Computed values

crystal & space group & theory & result & experiment \\
\hline
InP & - & PBE0 & computed minimum vertical band gap 2.006 eV & band gap = 1.35 eV (sphalerite, at Γ) \\
LiAg$_{3}$Cl$_{4}$ & P-43m & GFN1-xTB (tight binding) & minimum optical phonon frequency ω$_{min}$ at the Γ point (imaginary modes negative) 39.15 cm^-1 & - \\